Relaxed structures from a DFT study of Sr on Hf's site in HfZrO4 (Pc)

They can include metastable forms and reference structures, such as a clean host or a free molecule. Learned potentials proposed many of the starting structures, and made any amorphous part.

A periodic cell (Hf23O96SrZr24, charge -1, net moment 1 μB), relaxed in HSE06:
144
Lattice="-5.2731 -10.1022 5.0861 -5.25 5.0511 -10.1482 5.2808 -5.0511 -10.1641" pbc="T T T"
Zr -0.141 -1.171 -17.766
O -1.378 -4.853 -16.505
O -1.388 0.206 -16.45
O -0.706 -2.186 -15.942
Hf -2.416 -6.215 -15.244
Hf 0.196 -3.872 -15.245
Hf -2.432 -1.169 -15.213
O -3.832 -5.237 -13.975
O -1.184 -4.842 -13.959
O -3.813 -0.168 -13.955
O -1.183 0.19 -13.942
O -1.908 -7.234 -13.446
O -4.549 -2.872 -13.416
O 0.708 -2.865 -13.432
O -1.927 -2.169 -13.403
O -4.496 -7.876 -13.081
Zr -2.793 -8.918 -12.652
Zr -0.159 -6.233 -12.704
Zr -2.781 -3.871 -12.688
Zr 2.472 -3.881 -12.726
Zr -0.152 -1.179 -12.689
Zr -2.781 1.2 -12.661
Zr -5.439 -6.212 -12.642
O 3.737 -4.984 -11.515
O -4.042 -10.299 -11.362
O -1.396 -9.921 -11.41
O -4.037 -5.23 -11.401
O 1.174 -5.212 -11.43
O -1.426 -4.865 -11.417
O -4.039 -0.189 -11.41
O -1.408 0.183 -11.408
O -0.717 -7.231 -10.887
O -3.342 -2.86 -10.871
O 1.971 -2.869 -10.878
O -5.968 -2.2 -10.899
O -0.7 -2.189 -10.878
O -5.977 -7.205 -10.804
O -3.317 2.15 -10.817
O -3.287 -7.962 -10.719
Hf 0.189 -8.907 -10.191
Hf 0.17 -3.883 -10.159
Hf -2.451 -1.176 -10.15
Hf -2.46 -11.276 -10.146
Hf -5.086 -8.914 -10.143
Hf -2.454 -6.223 -10.136
Hf 2.799 -6.236 -10.148
Hf -5.083 -3.871 -10.135
Hf -5.078 1.185 -10.132
O -3.835 -10.288 -8.85
O -1.207 -9.883 -8.901
O 1.375 -5.251 -8.898
O -3.834 -5.235 -8.876
O -6.458 -4.873 -8.871
O -1.205 -4.864 -8.887
O -3.825 -0.195 -8.882
O -6.453 0.161 -8.888
O -1.203 0.177 -8.889
O 3.914 -4.978 -8.788
O 0.699 -7.924 -8.368
O 3.352 -7.301 -8.369
O 0.735 -2.846 -8.38
O -7.151 -2.195 -8.391
O -1.909 -12.278 -8.349
O -4.577 -7.931 -8.291
O -7.205 -7.216 -8.31
O -1.935 -7.204 -8.306
O -4.543 -2.877 -8.341
O -1.918 -2.187 -8.35
O -4.568 2.159 -8.311
Zr -0.103 -11.231 -7.745
Zr -2.829 -8.887 -7.625
Zr 2.484 -8.921 -7.617
Zr -5.429 -6.213 -7.593
Zr -0.152 -6.243 -7.611
Zr -8.046 -3.869 -7.591
Zr -2.778 -3.873 -7.605
Zr 2.475 -3.906 -7.627
Zr -5.407 -1.187 -7.609
Zr -0.162 -1.182 -7.61
Zr -2.789 1.191 -7.616
O 1.219 -10.227 -6.391
O -9.172 -5.358 -6.407
O -4.069 -10.273 -6.309
O -1.415 -9.91 -6.311
O -4.023 -5.243 -6.335
O 1.227 -5.232 -6.342
O -1.395 -4.871 -6.338
O -6.623 -4.824 -6.322
O -4.029 -0.179 -6.341
O -1.406 0.186 -6.349
O -8.499 -2.737 -5.938
O -0.762 -11.83 -5.842
O -3.346 -7.923 -5.785
O 1.915 -7.892 -5.796
O -0.72 -7.263 -5.799
O -5.991 -7.222 -5.792
O -3.331 -2.868 -5.804
O 1.917 -2.851 -5.806
O -0.712 -2.194 -5.818
O -5.913 -2.146 -5.773
O -3.344 2.188 -5.784
Sr 0.08 -13.861 -5.055
Hf -5.121 -8.892 -5.058
Hf 0.187 -8.937 -5.063
Hf -7.747 -6.189 -5.062
Hf -2.449 -6.224 -5.074
Hf -5.081 -3.867 -5.067
Hf 0.19 -3.861 -5.067
Hf -2.449 -1.179 -5.077
Hf -2.583 -11.246 -5.009
O -3.88 -10.246 -3.769
O -1.254 -9.883 -3.79
O -3.822 -5.217 -3.818
O -6.458 -4.871 -3.803
O -1.188 -4.876 -3.82
O -3.843 -0.191 -3.818
O -1.206 0.185 -3.832
O -9.061 -5.29 -3.701
O -1.905 -12.317 -3.31
O -4.562 -7.898 -3.269
O -1.937 -7.205 -3.258
O -4.561 -2.87 -3.255
O 0.702 -2.864 -3.26
O -1.919 -2.203 -3.306
O -7.178 -7.25 -3.246
Zr -2.794 -8.887 -2.517
Zr -5.435 -6.223 -2.528
Zr -0.15 -6.225 -2.542
Zr -2.784 -3.862 -2.545
Zr -0.152 -1.16 -2.51
O -4.056 -10.279 -1.266
O -4.047 -5.228 -1.276
O -1.409 -4.863 -1.272
O -1.436 -9.906 -1.238
O -3.365 -7.897 -0.722
O -5.989 -7.223 -0.698
O -3.366 -2.858 -0.742
O -0.715 -2.195 -0.709
Hf -2.481 -11.273 0.025
Hf -5.104 -8.93 -0.003
Hf -2.434 -6.23 -0.011
O -3.862 -10.251 1.237
O -3.834 -5.222 1.231
O -4.587 -7.913 1.81

A periodic cell (Hf23O96SrZr24, charge -2), relaxed in HSE06:
144
Lattice="-5.2731 -10.1022 5.0861 -5.25 5.0511 -10.1482 5.2808 -5.0511 -10.1641" pbc="T T T"
Zr -0.133 -1.186 -17.752
O -1.383 -4.859 -16.496
O -1.383 0.207 -16.44
O -0.705 -2.19 -15.934
Hf -2.422 -6.217 -15.233
Hf 0.203 -3.875 -15.233
Hf -2.433 -1.167 -15.21
O -3.828 -5.237 -13.964
O -1.179 -4.851 -13.953
O -3.81 -0.169 -13.951
O -1.182 0.187 -13.936
O -1.902 -7.24 -13.437
O -4.55 -2.875 -13.405
O 0.7 -2.87 -13.429
O -1.926 -2.172 -13.402
O -4.483 -7.887 -13.07
Zr -0.154 -6.237 -12.69
Zr -2.782 -3.873 -12.686
Zr 2.481 -3.869 -12.689
Zr -0.141 -1.18 -12.686
Zr -2.775 1.199 -12.657
Zr -2.781 -8.927 -12.646
Zr -5.427 -6.223 -12.646
O 3.729 -5.014 -11.504
O -4.041 -10.295 -11.359
O -1.386 -9.924 -11.411
O -4.032 -5.235 -11.394
O 1.17 -5.221 -11.414
O -1.423 -4.868 -11.412
O -4.035 -0.195 -11.406
O -1.396 0.183 -11.407
O -0.709 -7.241 -10.874
O -3.338 -2.862 -10.865
O 1.915 -2.855 -10.882
O -5.965 -2.2 -10.89
O -0.711 -2.187 -10.877
O -5.973 -7.206 -10.806
O -3.311 2.138 -10.81
O -3.277 -7.966 -10.707
Hf -2.458 -11.274 -10.151
Hf 0.189 -8.931 -10.162
Hf 0.178 -3.87 -10.154
Hf -5.08 -8.912 -10.133
Hf 2.796 -6.252 -10.133
Hf -2.444 -6.225 -10.127
Hf -5.08 -3.871 -10.135
Hf -2.443 -1.174 -10.149
Hf -5.075 1.174 -10.126
O -3.839 -10.29 -8.857
O -1.212 -9.905 -8.901
O -3.828 -5.229 -8.873
O 1.385 -5.248 -8.891
O -6.453 -4.876 -8.874
O -1.204 -4.857 -8.881
O -3.814 -0.198 -8.873
O -6.441 0.15 -8.879
O -1.187 0.175 -8.891
O 3.919 -5.002 -8.769
O -1.941 -12.298 -8.399
O 0.695 -7.917 -8.352
O 3.356 -7.324 -8.364
O -7.141 -2.202 -8.382
O -4.588 -7.92 -8.296
O -7.208 -7.215 -8.308
O -1.925 -7.187 -8.292
O -4.539 -2.874 -8.34
O 0.725 -2.868 -8.348
O -1.912 -2.181 -8.346
O -4.565 2.15 -8.309
Zr -0.175 -11.266 -7.632
Zr -2.801 -8.89 -7.623
Zr 2.475 -8.935 -7.609
Zr -5.42 -6.217 -7.587
Zr -0.144 -6.224 -7.603
Zr -8.053 -3.866 -7.591
Zr -2.773 -3.865 -7.605
Zr 2.491 -3.89 -7.628
Zr -5.401 -1.19 -7.599
Zr -0.139 -1.178 -7.619
Zr -2.78 1.189 -7.612
O 1.207 -10.244 -6.354
O -9.159 -5.38 -6.41
O -4.043 -10.269 -6.326
O -1.427 -9.75 -6.345
O -4.019 -5.227 -6.333
O 1.24 -5.22 -6.337
O -6.618 -4.823 -6.319
O -1.391 -4.841 -6.335
O -4.026 -0.18 -6.33
O -1.402 0.184 -6.346
O -0.837 -12.071 -5.952
O -8.482 -2.75 -5.929
O -3.361 -7.882 -5.784
O 1.916 -7.891 -5.797
O -5.989 -7.229 -5.791
O -0.685 -7.184 -5.757
O -3.326 -2.857 -5.8
O 1.926 -2.847 -5.797
O -0.698 -2.182 -5.806
O -5.906 -2.144 -5.764
O -3.354 2.193 -5.801
Hf -2.455 -11.229 -5.102
Hf -5.091 -8.905 -5.064
Hf 0.167 -8.915 -5.084
Hf -7.732 -6.2 -5.063
Hf -2.441 -6.215 -5.073
Hf -5.076 -3.864 -5.065
Hf 0.193 -3.857 -5.065
Hf -2.438 -1.173 -5.069
Sr 0.105 -13.912 -5.037
O -3.847 -10.265 -3.795
O -1.222 -9.906 -3.814
O -3.816 -5.217 -3.809
O -6.446 -4.877 -3.802
O -1.186 -4.869 -3.807
O -3.828 -0.182 -3.802
O -1.192 0.182 -3.822
O -9.033 -5.321 -3.679
O -1.889 -12.316 -3.32
O -4.554 -7.91 -3.269
O -7.166 -7.261 -3.252
O -1.932 -7.218 -3.263
O -4.555 -2.868 -3.25
O 0.705 -2.869 -3.252
O -1.916 -2.209 -3.301
Zr -2.794 -8.909 -2.534
Zr -5.427 -6.233 -2.528
Zr -0.154 -6.232 -2.538
Zr -2.782 -3.865 -2.534
Zr -0.152 -1.166 -2.506
O -4.048 -10.276 -1.27
O -1.427 -9.908 -1.251
O -4.049 -5.238 -1.265
O -1.415 -4.873 -1.26
O -3.357 -7.901 -0.735
O -5.994 -7.237 -0.724
O -3.366 -2.868 -0.732
O -0.711 -2.21 -0.704
Hf -2.472 -11.269 0.026
Hf -5.095 -8.918 0.006
Hf -2.447 -6.234 0.008
O -3.856 -10.256 1.236
O -3.822 -5.211 1.25
O -4.569 -7.899 1.789
